DFT results

1. CHNC(CH₃)NC(ads) → CH₃C(N)NC(ads) + CH(ads) on mixed-terminated (Al/Ru) RuAl(110): optB88-vdW//rev-vdW-DF2 (remark: not checked against measurements) Δ_rE for separately adsorbed species -0.24 eV
2. Pt(CH₂CHCH₂)₂ + O → Pt(CH₂CHCH₂)(CH₂CHCH) + OH reaction with all species adsorbed on Pt(111): rev-vdW-DF2 (remark: this method puts whole depositions too far uphill) Δ_rE for separately adsorbed species 0.01 eV